According to DFT (r2SCAN), orthorhombic TaMo7 (space group Immm) has a mass per unit volume of 11.13 g cm⁻³, an energy above the convex hull of competing phases of 3 meV/atom, a cohesive energy of 5.97 eV per atom and a density of states at the Fermi level of 0.47 per eV per atom.